crystal & space group & system & functional & remark & result & experimental value \\
\hline
hexagonal GaN$_{2}$SZr$_{4}$ & P$\bar{6}$m2 & Hf replacing Zr (site 2 of 2), on 1 of 16 sublattice sites & r2SCAN meta-GGA & - & lattice parameter a 3.324 Å; unit cell dimension c 12.95 Å; average bond length at the dopant site (3 nearest neighbors) 2.215 Å; relative change in mean atomic volume -0.312 % & - \\
trigonal CrFe$_{3}$Sb$_{4}$ & P$\bar{3}$m1 & In replacing Sb (next to 3 Cr and 3 Fe), on 1 of 16 sublattice sites & r2SCAN meta-GGA & doubtful & lattice parameter a 4.098 Å; unit cell dimension c 10.68 Å; average bond length at the dopant site (6 nearest neighbors) 2.797 Å; relative change in mean atomic volume -1.298 % & - \\
rhombohedral Al$_{4}$CoCu$_{2}$ & R$\bar{3}$m & - & r2SCAN meta-GGA & - & lattice parameter a 2.750 Å; unit cell dimension c 42.77 Å & - \\
orthorhombic CuNiPd$_{4}$Sn$_{2}$ & Pmmm & - & r2SCAN meta-GGA & - & lattice parameter a 3.894 Å; b-axis lattice constant 4.029 Å; unit cell dimension c 7.703 Å & - \\
HfZr3S4Se4 & P1 & - & r²SCAN+D3(BJ) & - & lattice parameter a 3.720 Å; b-axis lattice constant 6.433 Å; unit cell dimension c 12.67 Å & - \\
cubic IrRh$_{7}$ & Fm$\bar{3}$m & Ni replacing Ir, on 1 of 4 sublattice sites & DFT (PBEsol) & - & lattice parameter a 7.553 Å; average bond length at the dopant site (12 nearest neighbors) 2.663 Å; relative change in mean atomic volume -0.736 % & - \\
Rh2Au3Zn4 & P-3m1 & - & r2SCAN meta-GGA & - & lattice parameter a 4.296 Å; unit cell dimension c 8.307 Å & - \\
trigonal AgLuTe$_{2}$ & P$\bar{3}$m1 & - & r2SCAN meta-GGA & - & lattice parameter a 4.308 Å; unit cell dimension c 6.983 Å & - \\
rhombohedral GeN$_{8}$Si$_{3}$Sn$_{2}$ & R3m & Bi replacing Sn (4-fold site), on 1 of 4 sublattice sites & r2SCAN meta-GGA & - & lattice parameter a 5.821 Å; unit cell dimension c 14.87 Å; average bond length at the dopant site (4 nearest neighbors) 2.144 Å; relative change in mean atomic volume 2.584 % & - \\
YRh6Si4 & P-6m2 & - & r2SCAN meta-GGA & - & lattice parameter a 6.964 Å; unit cell dimension c 3.765 Å & - \\
orthorhombic Pd$_{3}$Si$_{4}$Sr$_{2}$Zn & C222 & Ga replacing Si (site 3 of 3), on 1 of 12 sublattice sites & r2SCAN meta-GGA & - & lattice parameter a 6.043 Å; b-axis lattice constant 6.065 Å; unit cell dimension c 10.21 Å; average bond length at the dopant site (5 nearest neighbors) 2.639 Å; relative change in mean atomic volume 0.821 % & - \\
trigonal AgBi$_{2}$Pt & P$\bar{3}$m1 & - & r2SCAN meta-GGA & - & lattice parameter a 4.451 Å; unit cell dimension c 5.727 Å & - \\
MnSn2SbO8 & Cmmm & - & r2SCAN meta-GGA & - & lattice parameter a 6.515 Å; b-axis lattice constant 6.626 Å; unit cell dimension c 6.380 Å & - \\
tetragonal BaMg$_{6}$Sn$_{2}$ & P4/mmm & Al replacing Mg (14-fold site), on 1 of 24 sublattice sites & r2SCAN meta-GGA & - & lattice parameter a 4.745 Å; unit cell dimension c 10.56 Å; average bond length at the dopant site (14 nearest neighbors) 3.271 Å; relative change in mean atomic volume -0.705 % & - \\
tetragonal NiSiZr & P4/nmm & - & r2SCAN meta-GGA & - & lattice parameter a 3.768 Å; unit cell dimension c 6.376 Å; mass per unit volume 6.531 g cm⁻³; mean nearest-neighbor separation 2.493 Å; minimum distance between any two atoms 2.365 Å & - \\
UIn3 & Pm-3m & - & DFT (PBEsol) & - & lattice parameter a 4.558 Å & a = 4.606 Å (AuCu3 type) \\